Computed values

Task: estimate the r2SCAN+rVV10 result for the band of the bend of GeH bonded to three Ge (8 modes per cell) on Ge(100)-(2×1), with one OH and one H on each dimer, and every OH on the same side of the row (1.3 nm² cell).
Answer: lowest harmonic frequency in the band 528 1/cm and max. harmonic freq. in the band 561 1/cm

Q: What does r2SCAN+rVV10 give for the band of the antisymmetric Mo-Cl stretch of Cl bonded to Mo (mixed with the skeletal bend at Mo bonded to four Cl and two O; skeletal bend at Si bonded to four O; 2 modes per cell) at the reacting site before the step O-H* + O-MoCl4* → (O)2MoCl3* + HCl (earlier: MoCl5 binds at O-H and loses Cl as HCl) on amorphous SiO2 with 4.1 OH per nm² (1.5 nm² cell) (remark: such values missed their lab check in r2SCAN+rVV10; one small patch, and a learned potential made the glass; less sure, as it couples to atoms that were held)?
A: The lowest harmonic frequency in the band is 334 1/cm and the max. harmonic freq. in the band is 345 1/cm.

Task: estimate the r2SCAN+rVV10 result for the band of the bend of SiH bonded to three Si (4 modes per cell) at the reacting site before the step SiH2Cl2(g) → SiH2Cl* + Cl* (at two bonded surface atoms (bare Si and bare Si)) on H-terminated Si(110) (apart from the reaction site) (slab model with a cell area of 1.3 nm²).
Answer: lowest harmonic frequency in the band 605 1/cm and max. harmonic freq. in the band 642 1/cm

Task: estimate the r2SCAN+rVV10 result for the band of the bend of CH bonded to two C and Hf (mixed with the C-C stretch of CH bonded to two C and Hf; the 2nd highest in wavenumber of 5 such; 2 modes per cell) at the reacting site after the step N-H* + HfCp(NMe2)3 → N-Hf(C5H5)(NMe2)2* + HNMe2 on β-Si3N4(0001) with NH2 and NH coverages of 6.0 and 6.0 nm⁻² (slab model with a cell area of 1.5 nm²) (remark: such values missed their lab check in r2SCAN+rVV10; the product may have lower forms).
Answer: lowest harmonic frequency in the band 1075 1/cm and max. harmonic freq. in the band 1081 1/cm

Q: What does r2SCAN+rVV10 give for the band of the antisymmetric C-H stretch of CH3 bonded to N (4 modes per cell) at the reacting site after the step SiMe3(NMe2) → SiMe3* + NMe2* on bare AlN(10-10) (0.9 nm² cell) (remark: the product may have lower forms)?
A: The lowest harmonic frequency in the band is 2946 1/cm, the max. harmonic freq. in the band is 2980 1/cm, the harmonic vibrational frequency for an electric field normal to the surface is 2957 1/cm and the harmonic vibrational wavenumber for polarisation in the surface plane is 2966 1/cm.